Calculated properties

formula	space group	case	theory	remark	result
Chevrel-phase Mo$_{3}$Te$_{4}$	-	after r2SCAN structural relaxation	r2SCAN + SOC	its Fermi surface is small, so slight doping could change this greatly	ballistic conductance per unit area across the (0001) plane 0.0374 ×10¹⁵ S/m²; ballistic conductance per unit area across the (10$\bar{1}$0) plane 0.0524 ×10¹⁵ S/m²; ballistic conductance per unit area across the (11$\bar{2}$0) plane 0.0518 ×10¹⁵ S/m²; ballistic conductance per unit area across the (10$\bar{1}$1) plane 0.0472 ×10¹⁵ S/m²
hexagonal Zr$_{5}$Sb$_{3}$S	P6$_{3}$/mcm	after r2SCAN structural relaxation	r2SCAN + SOC	-	ballistic conductance per unit area across the (0001) plane 0.378 ×10¹⁵ S/m²; ballistic conductance per unit area across the (10$\bar{1}$0) plane 0.241 ×10¹⁵ S/m²; ballistic conductance per unit area across the (11$\bar{2}$0) plane 0.245 ×10¹⁵ S/m²; ballistic conductance per unit area across the (10$\bar{1}$1) plane 0.344 ×10¹⁵ S/m²
orthorhombic ScPtGe	Pnma	r²SCAN meta-GGA geometry, axes labelled c, a, b from longest to shortest	DFT-r2SCAN	-	ballistic conductance per unit area across the (111) plane 0.481 ×10¹⁵ S/m²
Nb2SnC MAX phase	P63/mmc	r2SCAN structure	DFT-r2SCAN	-	ballistic conductance per unit area across the (0001) plane 0.462 ×10¹⁵ S/m²; ballistic conductance per unit area across the (10$\bar{1}$0) plane 0.721 ×10¹⁵ S/m²; ballistic conductance per unit area across the (11$\bar{2}$0) plane 0.708 ×10¹⁵ S/m²; ballistic conductance per unit area across the (10$\bar{1}$1) plane 0.714 ×10¹⁵ S/m²
tetragonal Ti$_{2}$Rh	I4/mmm	after r2SCAN structural relaxation	r2SCAN + SOC	-	ballistic conductance per unit area across the (001) plane 0.402 ×10¹⁵ S/m²; ballistic conductance per unit area across the (100) plane 0.584 ×10¹⁵ S/m²; ballistic conductance per unit area across the (110) plane 0.508 ×10¹⁵ S/m²; ballistic conductance per unit area across the (101) plane 0.564 ×10¹⁵ S/m²; ballistic conductance per unit area across the (111) plane 0.511 ×10¹⁵ S/m²
cubic Li$_{2}$RhGa	F$\bar{4}$3m	-	r2SCAN + SOC	not checked against measurements	ballistic conductance per unit area across the (001) plane 0.806 ×10¹⁵ S/m²; ballistic conductance per unit area across the (110) plane 0.763 ×10¹⁵ S/m²; ballistic conductance per unit area across the (111) plane 0.764 ×10¹⁵ S/m²; ⟨G/A⟩ in the ballistic limit, averaged over all plane normals 0.781 ×10¹⁵ S/m²
rock-salt TiN	Fm$\bar{3}$m	-	LAK	not checked against measurements	ballistic conductance per unit area across the (001) plane 1.13 ×10¹⁵ S/m²; ballistic conductance per unit area across the (110) plane 1.26 ×10¹⁵ S/m²; ballistic conductance per unit area across the (111) plane 1.32 ×10¹⁵ S/m²; ⟨G/A⟩ in the ballistic limit, averaged over all plane normals 1.25 ×10¹⁵ S/m²
orthorhombic Re$_{3}$B	Cmcm	r²SCAN meta-GGA geometry, axes labelled b, c, a from longest to shortest	DFT-r2SCAN	-	ballistic conductance per unit area across the (111) plane 0.913 ×10¹⁵ S/m²
cubic W$_{3}$Ni$_{2}$N	P4$_{1}$32	after r2SCAN structural relaxation	DFT-PBEsol	-	ballistic conductance per unit area across the (001) plane 0.216 ×10¹⁵ S/m²; ballistic conductance per unit area across the (110) plane 0.203 ×10¹⁵ S/m²; ballistic conductance per unit area across the (111) plane 0.207 ×10¹⁵ S/m²
orthorhombic Y$_{3}$AlC$_{3}$	Pmma	r²SCAN meta-GGA geometry, axes labelled c, a, b from longest to shortest	DFT-HSE06	without dispersion, so weakly bound layers or chains may lie too far apart	ballistic conductance per unit area across the (111) plane 0.338 ×10¹⁵ S/m²
4H-Ag	P6$_{3}$/mmc	-	DFT-PBEsol	not checked against measurements	ballistic conductance per unit area across the (0001) plane 0.861 ×10¹⁵ S/m²; ballistic conductance per unit area across the (10$\bar{1}$0) plane 0.858 ×10¹⁵ S/m²; ballistic conductance per unit area across the (11$\bar{2}$0) plane 0.924 ×10¹⁵ S/m²; ballistic conductance per unit area across the (10$\bar{1}$1) plane 0.865 ×10¹⁵ S/m²; ⟨G/A⟩ in the ballistic limit, averaged over all plane normals 0.882 ×10¹⁵ S/m²
cubic Mg	Im$\bar{3}$m	-	LAK	not checked against measurements; the lattice has imaginary phonons at 295 K in one or more functionals	ballistic conductance per unit area across the (001) plane 0.790 ×10¹⁵ S/m²; ballistic conductance per unit area across the (110) plane 0.812 ×10¹⁵ S/m²; ballistic conductance per unit area across the (111) plane 0.822 ×10¹⁵ S/m²; ⟨G/A⟩ in the ballistic limit, averaged over all plane normals 0.815 ×10¹⁵ S/m²
Heusler Ni$_{2}$ScAl	-	-	DFT-r2SCAN	not checked against measurements	ballistic conductance per unit area across the (001) plane 0.704 ×10¹⁵ S/m²; ballistic conductance per unit area across the (110) plane 0.839 ×10¹⁵ S/m²; ballistic conductance per unit area across the (111) plane 0.925 ×10¹⁵ S/m²; ⟨G/A⟩ in the ballistic limit, averaged over all plane normals 0.836 ×10¹⁵ S/m²
orthorhombic LaCuGe$_{2}$	Cmcm	crystal structure from r2SCAN, cell edges c, a, b in order of increasing length	DFT-HSE06	-	ballistic conductance per unit area across the (001) plane 0.321 ×10¹⁵ S/m²; ballistic conductance per unit area across the (100) plane 0.339 ×10¹⁵ S/m²; ballistic conductance per unit area across the (010) plane 0.196 ×10¹⁵ S/m²; ballistic conductance per unit area across the (110) plane 0.335 ×10¹⁵ S/m²; ballistic conductance per unit area across the (101) plane 0.304 ×10¹⁵ S/m²; ballistic conductance per unit area across the (011) plane 0.318 ×10¹⁵ S/m²
Ba3CrN3	P63/m	r2SCAN structure	LAK	the structure isn't fully relaxed	ballistic conductance per unit area across the (0001) plane 0.129 ×10¹⁵ S/m²; ballistic conductance per unit area across the (10$\bar{1}$0) plane 0.0132 ×10¹⁵ S/m²; ballistic conductance per unit area across the (11$\bar{2}$0) plane 0.0131 ×10¹⁵ S/m²; ballistic conductance per unit area across the (10$\bar{1}$1) plane 0.103 ×10¹⁵ S/m²
cubic MgCu$_{4}$In	F$\bar{4}$3m	-	DFT-HSE06	not checked against measurements	ballistic conductance per unit area across the (001) plane 0.923 ×10¹⁵ S/m²; ballistic conductance per unit area across the (110) plane 0.964 ×10¹⁵ S/m²; ballistic conductance per unit area across the (111) plane 0.930 ×10¹⁵ S/m²; ⟨G/A⟩ in the ballistic limit, averaged over all plane normals 0.945 ×10¹⁵ S/m²